Simulation summary

HfTa2Nb2C5 in Cm, nitrogen-for-carbon substitution (NC) (next to 3 Nb and 3 Ta), site fraction 1/15 by revPBE (remark: doubtful: it includes the strain energy of another functional's geometry) => substitution energy E_sub -0.93 eV
Ba2TaSnO6 in P4/mmm, niobium-for-tantalum substitution (NbTa), site fraction 1/4 by PET-OMAD-S (machine-learned potential) => substitution energy E_sub 0.30 eV
S in P3121, Se substituting for S, 1 in 27 by PET-OMat-S (machine-learned potential) => substitution energy E_sub 0.07 eV
NaZnAs in P4/nmm, gallium-for-zinc substitution (GaZn), site fraction 1/8 by DFT (r2SCAN) (remark: doubtful) => substitution energy E_sub 0.81 eV
Cu2ZnSnS4 in I-42m, Sb substituting for Zn, 1 in 4 by DFT-LDA (remark: doubtful: it includes the strain energy of another functional's geometry) => substitution energy E_sub 3.13 eV
cristobalite-type BPO4 in I-4, Ge substituting for P, 1 in 5 by SevenNet-0 (machine-learned potential) => substitution energy E_sub 4.11 eV
WMoS3Te in P3m1, bromine-for-sulfur substitution (BrS) (site 2 of 3), 1 in every 12, with +3% equibiaxial strain parallel to (0001) in the ordered crystal's frame by PET-OMAD-S (machine-learned potential) (remark: doubtful: it includes the strain energy of another functional's geometry) => substitution energy E_sub 1.22 eV
corderoite (Hg3S2Cl2) in I213, As substituting for S, 1 in 8 by DFT (PBE) => substitution energy E_sub 1.21 eV
GeSi5N8 in I-4, C substituting for N (next to 1 Ge and 2 Si), 1 in 16 by DFT-LDA (remark: doubtful: it includes the strain energy of another functional's geometry) => substitution energy E_sub 3.63 eV
Cd5HgS6 in P3m1, arsenic-for-sulfur substitution (AsS) (site 1 of 6), site fraction 1/18 by PET-OMat-S (machine-learned potential) => substitution energy E_sub 2.03 eV
PtSeTe in Cm, bromine-for-tellurium substitution (BrTe) (site 1 of 3), site fraction 1/9 by PET-OMat-S (machine-learned potential) => substitution energy E_sub 0.27 eV
TlGaSSe in P3m1, I substituting for Se (next to 3 Ga), 1 in 8 by vdW-DF-cx (remark: doubtful: it includes the strain energy of another functional's geometry) => substitution energy E_sub 0.67 eV